| Compound | Case | Functional | Remark | Result |
|---|---|---|---|---|
| In(N2H5)(OH)(H2O)4³⁺ (aq) | octahedral, singlet, ligand bound by 1 amine N, protonated at amine N; ligand, in any protonation state: hydrazine | ωB97M-V/SMD//B3LYP-D4 with no outer waters | - | IAO charge on In 1.69 e; intrinsic atomic orbital (IAO) charge of the N2H5 ligand 1.09 e; average net charge per water ligand from IAO population analysis 0.19 e; intrinsic atomic orbital (IAO) charge of the hydroxo ligand -0.54 e; charge of the most positive hydrogen atom in the intrinsic atomic orbital basis 0.448 e |
| cleavage of Ir(CH2CHCH)(CO)3* into Ir(CO)3* and CH2CHCH* on IrSi(011) terminated by Si (axis convention b < a < c) | - | rev-vdW-DF2 | a lower path, on which other bonds change too, may exist | d_TS(Ir-C), breaking bond 2.35 Å; abs(ν_imag) at the TS, rigid slab 345 1/cm; net adsorbate charge at the transition state from Bader analysis -1.87 e; ΔE_ZPE‡ for the forward reaction -0.02 eV |
| (0001)-oriented alpha-quartz SiO2 substrate with 9.7 geminal surface hydroxyls per nm² | ordered monolayer of the aminosilane C16H37NSi (O-H* + R-SiMe2(NMe2) → O-SiMe2R* + HNMe2, R = dodecyl), packing density 1.95 molecules/nm², 2 per supercell | BEEF-vdW on rev-vdW-DF2 geometries | not checked against measurements | reaction energy per molecule relative to the uncoated surface and gas-phase molecules (negative = favorable) -1.31 eV |
| second intermediate in the aqueous cleavage of the Si-O bond of SiF3-OSi(NH2)3 (a cluster model of silicon oxynitride) by F⁻ | 3 further explicit waters, etchant at 1 mol/L, associative path; at this point: adduct | B3LYP-D4/C-PCM | - | Si–O distance to the leaving group 1.728 Å |